Q: What does r2SCAN+rVV10//rev-vdW-DF2 give for HCOOH on Ru(0001) with preadsorbed ethylbenzene (1.3 molecules/nm²) (1.59 nm² cell, PhEt: ethylbenzene) (remark: the same calculation in rev-vdW-DF2 missed its lab check on clean surfaces; the clean surface's cell may differ in width)?
A: The shift in adsorption energy vs. the clean surface (positive if weaker) is 0.13 eV.

Q: What does PBEsol + spin-orbit coupling + Landauer transport give for the Al-on-Ir point defect in the 52.2° asymmetric (3 -4 0)//(2 -11 10) Σ75 grain boundary of IrAl (CsCl structure) (energetically preferred among the arrangements tried, N_antisite/A = 1.49 nm⁻²) (remark: the same calculation in r2SCAN missed its lab check on pure metals' clean boundaries; includes any change in the boundary's own structure; may not be converged)?
A: The added area-specific resistance vs. the undoped boundary is -1 fΩ m².

Q: What does one-shot HSE06 on r2SCAN+rVV10 orbitals and geometries give for a vacuum-separated Hf0.5Zr0.5O2 (101) slab containing 4 cation planes and constructed from the non-centrosymmetric orthorhombic structure (space group Pca2_1) (polarization along the c axis, alternating Hf/Zr layers, bare surfaces) (remark: this method missed its lab check; the k-mesh can miss a band edge)?
A: The bulk-referenced ionization potential of the positively polarized surface is 6.67 eV and the ionisation potential from the bulk valence band maximum at the negatively polarised face is 7.61 eV.

Q: What does r²SCAN give for a Ga atom (bonded to 4 O; 3.83 Å from the defect) at interstitial H (charge +1; as a hydroxyl; nearest metals Zn at 2.5 Å, Zn at 2.5 Å, In at 2.5 Å, Ga at 2.8 Å and Ga at 2.8 Å) in amorphous In-Ga-Zn oxide (In:Ga:Zn = 4:2:3) (remark: not checked against measurements; a learned potential made the glass; without the cell's charged background, about 0.2 eV higher per unit of positive charge; with the core hole its sign may differ)?
A: The initial-state gallium 1s core-electron binding energy minus its mean value in the film without defects is 0.08 eV and the defect-induced initial-state shift in the Ga 1s binding energy of the same atom is 0.02 eV.